Calculated properties

NaInSnF6 (space group P312) was studied in r2SCAN0+SOC, where its theoretical band gap equals 4.97 eV. Within HSE06 hybrid DFT, Ga5N3O3 (space group Pmm2) is found to have a theoretical band gap of 3.26 eV. Within HSE06 hybrid DFT, tetragonal Al₆GaBN₈ (space group P4̄m2, No. 115) (+2% equibiaxial strain in (001), other strain components zero) is found to have a theoretical band gap of 4.33 eV. Within HSE06 hybrid DFT, trigonal ZnHg₂Be₃Se₆ (space group P3m1, No. 156) (at the lattice parameters of Be₃Hg₂ZnS₆) is found to have a theoretical band gap of 1.01 eV.